Formula  Case  Method  Remark  Result
slab model of the tetragonal Hf0.5Zr0.5O2 (101) surface (P42/nmc, free-standing, 6 cation layers)  indexed on a 3.6 × 3.6 × 5.2 Å cell, Hf and Zr in alternate planes, 1×2 cell, bare, doped with 2 La for Hf and 1 O vacancy per 90 Å² cell, dopants in the second cation layer at the face with the lower vacuum level before doping  r2SCAN+rVV10  not checked against measurements  E_sol (from h-La2O3, releasing m-HfO2) -0.424 eV per La; Δ(ΔE_vac) on doping (higher minus lower vacuum-level face of the undoped film) 0.85 eV
m-ZrO2 (-111) slab in vacuum (P21/c, 6 cation layers)  bare, doped with 1 La for Zr and 1 F for O per 44 Å² cell, dopants in the middle layers  r2SCAN on r2SCAN+rVV10 geometries  not checked against measurements  solution energy of lanthanum for host + hexagonal La2O3 + HF → La-doped host + monoclinic ZrO2 + H2O 0.050 eV per La; absolute change on doping in the vacuum-level difference between the two faces 0.38 eV
7-cation-layer free-standing (0001) slab of hexagonal wurtzite AlN (P63mc)  2×2 periodicity with 3 × (OH⁻ on the positive-polarization face + H⁺ on the negative-polarization face), La_Al doping of 1 per 33 Å² cell in the middle layers  r2SCAN on r2SCAN+rVV10 geometries  not checked against measurements  solution energy (taking up rock-salt LaN and giving off wurtzite AlN) 3.840 eV per La